Calculated properties

According to DFT (LDA), CoAg [P-6m2] (-1.2% uniaxial strain along [11-20]) has an electronic DOS in a window of about ±0.2 eV centered on the Fermi energy of 1.331 states/eV per atom, an avg. Fermi velocity vF of 2.600 10⁵ m/s, a DOS spin polarization near EF of -76.28 %, a max. atomic spin moment ms of 1.627 μ_B, an E(ε) − E(0) of 1.082 meV per atom and a longitudinal stress in uniaxial tension (+) or compression (−) of -2.297 GPa. At the LAK level, ZnCr6GeC2 [P4/mmm] shows an electronic DOS in a window of about ±0.2 eV centered on the Fermi energy of 0.939 states/eV per atom. According to DFT-PBE, cubic perovskite PbBaO3 (remark: doubtful) has an electronic DOS in a window of about ±0.2 eV centered on the Fermi energy of 0.122 states/eV per atom. According to DFT (r2SCAN), ThSb2 [P4/nmm] (using the ThBi2 cell parameters) has an electronic DOS in a window of about ±0.2 eV centered on the Fermi energy of 0.412 states/eV per atom. According to BLYP, NiPd2PtSi4 [Pm] ((010) in-plane biaxial strain of -2%) has an electronic DOS in a window of about ±0.2 eV centered on the Fermi energy of 0.242 states/eV per atom. At the DFT-PBEsol level, CrTiSiN [R3m] (-2% biaxial strain in the (0001) plane) shows an electronic DOS in a window of about ±0.2 eV centered on the Fermi energy of 0.981 states/eV per atom, an avg. Fermi velocity vF of 2.255 10⁵ m/s, a DOS spin polarization near EF of -8.98 %, a max. atomic spin moment ms of 0.296 μ_B, an E(ε) − E(0) of 9.027 meV per atom and a mean biaxial stress (tension positive) of -5.816 GPa. According to SCAN, Pt has an electronic DOS in a window of about ±0.2 eV centered on the Fermi energy of 1.627 states/eV per atom, an avg. Fermi velocity vF of 4.747 10⁵ m/s, a Voigt–Reuss–Hill shear modulus of 38.75 GPa, a VRH-averaged elastic modulus E of 111.4 GPa, a C11 of 350.9 GPa and a C12 of 269.7 GPa. In experiments on it, the shear modulus is 62 GPa, the Young's modulus is 168 GPa (isotropic), the C11 is 347 GPa (fcc) and the C12 is 251 GPa (cubic, single crystal, 298 K). According to WC, NiSi [Pmmn] (uniaxial strain ε = +1.5% along [010]) has an electronic DOS in a window of about ±0.2 eV centered on the Fermi energy of 0.272 states/eV per atom and an avg. Fermi velocity vF of 5.773 10⁵ m/s.